Calculated properties

We ran DFT (r2SCAN) on intermetallic Ni3Rh4 [Immm] and found that its absorption of a small sphere in water (400 to 700 nm) is 9.1 μm²/μm³ and its absorption of a small sphere in water (700 to 1350 nm) is 2.4 μm²/μm³.
We ran DFT (r2SCAN) on intermetallic Ba3Zn4Sn4 [Immm] and found that its absorption of a small sphere in water (400 to 700 nm) is 14 μm²/μm³ and its absorption of a small sphere in water (700 to 1350 nm) is 4.6 μm²/μm³.